Tl6TeO6 in R-3, at 300 K / DFT-r2SCAN / lattice thermal conductivity 0.58 W/m·K / lattice thermal conductivity κl in the absence of isotopic disorder 0.58 W/m·K / lattice thermal conductivity at a grain size of 100 nm 0.55 W/m·K / lattice component of thermal diffusivity 0.31 mm²/s / constant-volume heat capacity 1.87 MJ/(m³ K) / anharmonic phonon line width in % of frequency (heat-capacity-weighted average) 6.7
KZn4Sb3O12 in R3, at 300 K / DFT-r2SCAN / lattice thermal conductivity 5.3 W/m·K / lattice thermal conductivity κl in the absence of isotopic disorder 5.3 W/m·K / lattice thermal conductivity at a grain size of 100 nm 3.0 W/m·K / lattice component of thermal diffusivity 2.1 mm²/s / constant-volume heat capacity 2.53 MJ/(m³ K) / anharmonic phonon line width in % of frequency (heat-capacity-weighted average) 1.5
TiMnSr3O7 in I4mm, no. 107, absolute temperature 600 K / r²SCAN+U / a-axis phonon thermal conductivity κph 3.9 W/m·K / lattice thermal conductivity along the b axis 3.9 W/m·K / c-axis lattice thermal conductivity 2.1 W/m·K
Na2Ba2UO2S4 in P-1, at 300 K / DFT-r2SCAN / lattice thermal conductivity 0.95 W/m·K / lattice thermal conductivity κl in the absence of isotopic disorder 0.95 W/m·K / lattice thermal conductivity at a grain size of 100 nm 0.82 W/m·K / lattice component of thermal diffusivity 0.59 mm²/s / constant-volume heat capacity 1.61 MJ/(m³ K) / anharmonic phonon line width in % of frequency (heat-capacity-weighted average) 7.9
LiVPO4 in Cmcm, at 300 K / r²SCAN+U / lattice thermal conductivity 15 W/m·K / lattice thermal conductivity κl in the absence of isotopic disorder 15 W/m·K / lattice thermal conductivity at a grain size of 100 nm 9.7 W/m·K / lattice component of thermal diffusivity 5.6 mm²/s / constant-volume heat capacity 2.73 MJ/(m³ K) / anharmonic phonon line width in % of frequency (heat-capacity-weighted average) 2.0
Y2SiO4(CO3) in P-1, at 600 K / DFT-r2SCAN / a-axis phonon thermal conductivity κph 2.8 W/m·K / lattice thermal conductivity along the b axis 2.5 W/m·K / c-axis lattice thermal conductivity 2.2 W/m·K
alpha-manganomanganic oxide, absolute temperature 600 K / r²SCAN+U / lattice thermal conductivity 6.4 W/m·K / lattice thermal conductivity κl in the absence of isotopic disorder 6.4 W/m·K / lattice thermal conductivity at a grain size of 100 nm 5.0 W/m·K / lattice component of thermal diffusivity 1.9 mm²/s / constant-volume heat capacity 3.41 MJ/(m³ K) / anharmonic phonon line width in % of frequency (heat-capacity-weighted average) 3.4
CrFeF6 in R-3, no. 148, absolute temperature 600 K / r²SCAN+U / a-axis phonon thermal conductivity κph 4.2 W/m·K / lattice thermal conductivity along the b axis 4.2 W/m·K / c-axis lattice thermal conductivity 6.2 W/m·K
GaCa2GeN in P2_1/m, no. 11, absolute temperature 600 K / DFT-r2SCAN / lattice thermal conductivity 1.8 W/m·K / lattice thermal conductivity κl in the absence of isotopic disorder 1.9 W/m·K / lattice thermal conductivity at a grain size of 100 nm 1.4 W/m·K / lattice component of thermal diffusivity 0.93 mm²/s / constant-volume heat capacity 1.99 MJ/(m³ K) / anharmonic phonon line width in % of frequency (heat-capacity-weighted average) 5.2
CaSrO2 in P4/mmm, no. 123, absolute temperature 300 K / DFT-r2SCAN / a-axis phonon thermal conductivity κph 7.1 W/m·K / lattice thermal conductivity along the b axis 7.1 W/m·K / c-axis lattice thermal conductivity 6.3 W/m·K
Ca2CuO3 in Immm, at 300 K / DFT-r2SCAN / lattice thermal conductivity 10 W/m·K / lattice thermal conductivity κl in the absence of isotopic disorder 10 W/m·K / lattice thermal conductivity at a grain size of 100 nm 7.3 W/m·K / lattice component of thermal diffusivity 3.6 mm²/s / constant-volume heat capacity 2.77 MJ/(m³ K) / anharmonic phonon line width in % of frequency (heat-capacity-weighted average) 2.0
Bi2TbO4Cl in P4/mmm, no. 123, absolute temperature 300 K / DFT-r2SCAN / lattice thermal conductivity 6.8 W/m·K / lattice thermal conductivity κl in the absence of isotopic disorder 6.8 W/m·K / lattice thermal conductivity at a grain size of 100 nm 5.0 W/m·K / lattice component of thermal diffusivity 3.2 mm²/s / constant-volume heat capacity 2.10 MJ/(m³ K) / anharmonic phonon line width in % of frequency (heat-capacity-weighted average) 2.7
bilayer Ruddlesden–Popper LNO327 in Cmcm, no. 63, absolute temperature 300 K / r²SCAN+U / a-axis phonon thermal conductivity κph 1.6 W/m·K / lattice thermal conductivity along the b axis 2.1 W/m·K / c-axis lattice thermal conductivity 2.5 W/m·K
CaGeSeO6 in P-31c, at 600 K / DFT-r2SCAN / lattice thermal conductivity 6.3 W/m·K / lattice thermal conductivity κl in the absence of isotopic disorder 6.3 W/m·K / lattice thermal conductivity at a grain size of 100 nm 5.0 W/m·K / lattice component of thermal diffusivity 1.9 mm²/s / constant-volume heat capacity 3.22 MJ/(m³ K) / anharmonic phonon line width in % of frequency (heat-capacity-weighted average) 2.2
CaCr2O4 in Pnma, at 300 K / r²SCAN+U / a-axis phonon thermal conductivity κph 14 W/m·K / lattice thermal conductivity along the b axis 31 W/m·K / c-axis lattice thermal conductivity 16 W/m·K
β-calcium tetraborate, absolute temperature 300 K / DFT-r2SCAN / a-axis phonon thermal conductivity κph 5.9 W/m·K / lattice thermal conductivity along the b axis 11 W/m·K / c-axis lattice thermal conductivity 10 W/m·K